First-principles data

PBEsol predicts that the Pt(001) surface (d$_{slab}$ = 15.7 Å) has an E$_{surf}$ of 2.2 J/m². Measurements on Pt (Fm-3m) find a mean surface energy of 2.28 J/m² (polycrystal).
r2SCAN predicts that the (100) surface of Ta2Se in P4/nmm (6.7 Å film) (remark: doubtful: it includes the strain energy of another functional's geometry) has an E$_{surf}$ of 2.0 J/m².
optB86b-vdW gives the (11-20) surface of CaGaGeH in P3m1 (10.4 Å film) (remark: doubtful: it includes the strain energy of another functional's geometry) an E$_{surf}$ of 1.0 J/m².
PBE gives the CoGa$_3$(100) surface in P4$_2$/mnm (d$_{slab}$ = 6.3 Å) an E$_{surf}$ of 1.5 J/m².
r2SCAN gives the IrCoCdSi(110) surface in P4mm (d$_{slab}$ = 8.0 Å) (remark: doubtful: it includes the strain energy of another functional's geometry) an E$_{surf}$ of 1.6 J/m².
PBEsol gives the (110) surface of MnZn in Pm-3m (4.2 Å film) an E$_{surf}$ of 1.8 J/m².
r2SCAN gives the InAl$_2$As$_3$(11$\bar{2}$0) surface in P3m1 (d$_{slab}$ = 4.1 Å) an E$_{surf}$ of 0.6 J/m².
PBE gives the zinc-blende GaN(110) surface (d$_{slab}$ = 11.1 Å) (remark: doubtful: it includes the strain energy of another functional's geometry) an E$_{surf}$ of 2.0 J/m².
PBE gives the (110) surface of MgTe in F-43m (9.2 Å film) an E$_{surf}$ of 0.3 J/m².
BLYP gives the FeTeS(010) surface in P2$_1$/c (d$_{slab}$ = 5.9 Å) (remark: doubtful: it includes the strain energy of another functional's geometry) an E$_{surf}$ of 0.1 J/m².
PBEsol gives the ThCr2Si2-type ScCo$_2$Si$_2$(100) surface (d$_{slab}$ = 3.7 Å) an E$_{surf}$ of 2.4 J/m².
SevenNet-l3i5 (machine-learned potential) gives the La$_2$O$_2$Te(101) surface in I4/mmm (d$_{slab}$ = 11.8 Å) an E$_{surf}$ of 0.7 J/m².
PET-OMat-S (machine-learned potential) predicts that the TiTaRu$_2$(110) surface in P4/mmm (d$_{slab}$ = 8.7 Å) has an E$_{surf}$ of 2.2 J/m².
MACE-MPA-0 (machine-learned potential) gives the Na$_2$CdSi(110) surface in F$\bar{4}$3m (d$_{slab}$ = 4.9 Å) an E$_{surf}$ of 0.2 J/m².
PBEsol predicts that the monoclinic Bi$_2$Pd(010) surface (d$_{slab}$ = 8.5 Å) has an E$_{surf}$ of 0.8 J/m².
PBEsol predicts that the (010) surface of CdZn3O4 in Cm (8.3 Å film) has an E$_{surf}$ of 0.9 J/m².
PET-OMat-S (machine-learned potential) gives the (001) surface of Y5Ru2 in C2/c (10.7 Å film) an E$_{surf}$ of 1.2 J/m².
PBEsol gives the (110) surface of VPdNi in Imm2 (4.3 Å film) (remark: doubtful: it includes the strain energy of another functional's geometry) an E$_{surf}$ of 2.3 J/m².
r2SCAN predicts that the TiVGe$_4$(110) surface in F222 (d$_{slab}$ = 4.2 Å) has an E$_{surf}$ of 1.0 J/m².
RPBE+D3 predicts that the B1 MgS(001) surface (d$_{slab}$ = 10.4 Å) has an E$_{surf}$ of 0.7 J/m².
r²SCAN+D3(BJ)-ATM predicts that the alpha-Bi(10$\bar{1}$1) surface (d$_{slab}$ = 15.1 Å) has an E$_{surf}$ of 0.5 J/m². In experiments on Bi (phase not stated), the mean surface energy is 0.5 J/m² (513 K).
PBE gives the B2 LuAu(110) surface in Pm$\bar{3}$m (d$_{slab}$ = 10.0 Å) an E$_{surf}$ of 1.0 J/m².
PBEsol gives the NbMo(100) surface in Cmmm (d$_{slab}$ = 12.8 Å) an E$_{surf}$ of 3.3 J/m².
PBEsol predicts that the MnP-type PtGe(100) surface in Pnma (d$_{slab}$ = 5.7 Å) has an E$_{surf}$ of 1.5 J/m².
PBE+rVV10L predicts that the (11-20) surface of ZrSiC2 in R3m (6.6 Å film) (remark: doubtful: it includes the strain energy of another functional's geometry) has an E$_{surf}$ of 1.5 J/m².
EAM (force field) gives the (110) surface of CoCu2Ti in P4mm (6.4 Å film) an E$_{surf}$ of 1.6 J/m².
MACE-MPA-0 (machine-learned potential) gives the (001) surface of orthorhombic NaTaO3 in Pnma (5.5 Å film) an E$_{surf}$ of 0.8 J/m².
PBEsol gives the InGaAlN$_3$(010) surface in Cm (d$_{slab}$ = 14.7 Å) an E$_{surf}$ of 1.7 J/m².
r²SCAN+SOC predicts that the (100) surface of Na3Sn in I4/mmm (4.8 Å film) (remark: doubtful: it includes the strain energy of another functional's geometry) has an E$_{surf}$ of 0.3 J/m².
PBE predicts that the TiSnS$_4$(110) surface in Imma (d$_{slab}$ = 10.2 Å) has an E$_{surf}$ of 0.2 J/m².
LDA predicts that the CdHgZnTe$_3$(010) surface in Imm2 (d$_{slab}$ = 9.0 Å) (remark: doubtful: it includes the strain energy of another functional's geometry) has an E$_{surf}$ of 0.3 J/m².
PET-OMat-S (machine-learned potential) predicts that the CoMoGe$_2$(100) surface in P2$_1$ (d$_{slab}$ = 4.8 Å) has an E$_{surf}$ of 1.2 J/m².